Ge<sub>3</sub>Sb<sub>6</sub>Se<sub>2</sub>STe<sub>9</sub>, isolated sheet by DFT-PBEsol (remark: doubtful) → ionization potential 4.95 eV